First-principles data

When Ca2Zn5Si [Cmcm] is calculated with r2SCAN, the density of states at the Fermi energy is 0.52 per eV per atom.

We ran r2SCAN on Sr2Pd3Ga4Al [P-4m2] and found that its density of states at the Fermi energy is 0.53 per eV per atom.